DFT results

crystal & symmetry & method & N(E) within ~0.2 eV of E$_{F}$ [states/eV per atom] & spin polarization P close to the Fermi level [%] & highest spin moment of any atom [μ_B] \\
\hline
Co$_{7}$Ni$_{2}$ & P$\bar{3}$1m & DFT (r2SCAN) & 0.894 & -71.06 & 2.012 \\